Calculations on a vacancy of Al in α-Al2O3 (space group R-3c) (charge +1, spin 1, about C1 symmetry, nucleus: Al with 6 O at 1.81 to 2.00 Å, 1.93 Å from the atom with the most spin) with DD-PBE0 on HSE06 geometries (remark: the state is in doubt) yield a ²⁷Al nuclear quadrupole coupling constant (NQCC) of 4.37 MHz and a net spin within the atom's Voronoi cell of -0.007 electrons.

Calculations on C on Al's site in wurtzite AlN (space group P63mc) (charge +2, spin 1/2, about Cs symmetry, nucleus: Al with 4 N at 1.88 to 1.90 Å, 3.37 Å from the atom with the most spin) with DD-PBE0 on HSE06 geometries yield a ²⁷Al nuclear quadrupole coupling constant (NQCC) of 1.81 MHz and a net spin within the atom's Voronoi cell of -0.001 electrons.